Simulation summary

formula, symmetry, functional, result, experimental value
tetragonal Ca2RhPd3As4, #115, r2SCAN meta-GGA, density 7.08 g/cm³, -
hexagonal Zr5TiZn3, #193, r2SCAN meta-GGA, magnetic moment 0.00 μB per atom, -
monoclinic Cs2Bi2PuS6, #12, HSE06 hybrid DFT, computed least direct gap 1.55 eV, -
LaPd2P2, I4/mmm, r2SCAN meta-GGA, formation energy -1.09 eV per atom, -
hexagonal LaAmCl6, #174, r2SCAN+rVV10, volume 25.5 Å³ per atom, -
rhombohedral CoPtSi4, #166, r2SCAN meta-GGA, states at the Fermi level per eV per atom of its element (Co 3d) 0.19; states at the Fermi level per eV per atom of its element (Pt 5d) 0.083; states at the Fermi level per eV per atom of its element (Si 3p) 0.13, -
tetragonal Sc5Co4Cu, #123, r2SCAN meta-GGA, log moment slope with log volume 1.96; hydrostatic bulk modulus 97.8 GPa, -
triclinic BaDyFe4O7, #1, r2SCAN+U, other spins edge below the valence band top 0.22 eV; other spins edge above the conduction band bottom 0.42 eV, -
orthorhombic La2Mg4RhAg, #38, r2SCAN meta-GGA, width of hyperbolic range 0.00 eV; mean interband ε2 from 800 to 2500 nm 36, -
monoclinic CsLaSiS4, #11, r2SCAN+rVV10, "electrons per atom (filled shells, Cs 5p) 6.0; band centre from the valence band top (filled shells, Cs 5p) -7.28 eV; electrons per atom (filled shells, La 5d) 1.7; electrons per atom (filled shells, La 4f) 0.2; band centre from the valence band top (filled shells, La 4f) -1.14 eV; electrons per atom (filled shells, Si 3p) 2.2", -
hexagonal FePt3, #194, r2SCAN meta-GGA, magnetisation 0.98 T; spin polarisation at Fermi level -27 %, "FePt3 (disordered, Fm-3m): saturation moment per atom 1 μB (disordered by plastic deformation, 24.9 at.% Fe)"
tetragonal PdPt6Sb, #123, r2SCAN meta-GGA, unscreened plasma energy of free electrons 4.33 eV; least unscreened plasma energy over polarisations 4.23 eV; lowest plasmon 23.76 eV; plasmonic quality −ε1/ε2 at 633 nm 0.34; sunlight absorbed by an opaque piece 33 %; daylight through a 10 nm film 17 %, -